DFT results

r2SCAN on HSE06 geometries predicts that Mn on Sn's site in rutile SnO2 (P42/mnm) (charge +1, spin 2, about C2v symmetry, nucleus: Sn with 6 O at 2.05 to 2.11 Å, 3.7 Å from the atom with the most spin, mean of 4 alike) (remark: the isotropic part lacks core polarization) has an isotropic ¹¹⁹Sn hyperfine coupling a of -9.96 MHz and an axial ¹¹⁹Sn hyperfine coupling b (A∥ = a + 2b) of -0.61 MHz.